Calculated properties

## HfSiC2 [P3m1], strained +2.25% in shear between [1-100] and [0001]
PBE results
mean distance to the nearest neighbour: 1.990 Å
shortest distance from Hf to its first shell of neighbours: 2.095 Å
longest distance from Hf to its first shell of neighbours: 2.233 Å

## WHfS2Te2 [P-6m2], -3% biaxial strain in the (0001) plane, other dimensions held
rev-vdW-DF2 results
mean distance to the nearest neighbour: 2.633 Å
shortest distance from Hf to its first shell of neighbours: 2.535 Å
longest distance from Hf to its first shell of neighbours: 2.535 Å